First-principles data

## BaSrRh4Ge4 (C2/m), neutral Rh interstitial, 30-atom cell, from the pure elements
WC results
remark: doubtful: it includes the strain energy of another functional's geometry
defect formation energy: 1.6 eV

## kotoite (Mg₃B₂O₆), neutral missing magnesium atom (VMg) (site 1 of 2), 44-atom cell, μi = μi(pure element)
DFT (PBEsol) results
defect formation energy: 9.5 eV

## ordered AlP₀.₅As₀.₅ (R3m, no. 160), neutral phosphorus-on-arsenic antisite (PAs), 52-atom cell, μi = μi(pure element)
MACE-MPA-0 (machine-learned potential) results
defect formation energy: -0.4 eV

## hcp Pd (P6₃/mmc, no. 194), neutral interstitial carbon atom (Cᵢ), 36-atom cell, μi = μi(pure element)
PET-OMat-S (machine-learned potential) results
defect formation energy: 0.1 eV